Sr2VN3 in C2/c, (001) surface, 18.3 Å film
functional: rMS-RPBEl
conduction band minimum below the vacuum level: 1.84 eV